First-principles data

LuFe2O5 in P21/c / r2SCAN+U / volume: 11 Å3/atom